Computed values

Task: estimate the r2SCAN with HSE06 band edges result for a vacant O site (Va_O) in orthorhombic lanthanum aluminum oxide in Cmcm, No. 63 (Wyck. 8f, x/a = 0, y/b = 0.31, z/c = 0.09).
Answer: E(+2/+1) - E_VBM 2.69 eV, E_CBM - E(+2/+1) 3.39 eV, E(+1/0) - E_VBM 3.81 eV, E_CBM - E(+1/0) 2.27 eV, E(0/-1) - E_VBM 5.68 eV and E_CBM - E(0/-1) 0.40 eV

Task: estimate the PBE0 result for a vacant O site (Va_O) in alpha-quartz germanium oxide in P3121, No. 152 (remark: at or just beyond a band edge in HSE06).
Answer: E(0/-1) - E_VBM 6.16 eV and E_CBM - E(0/-1) 0.05 eV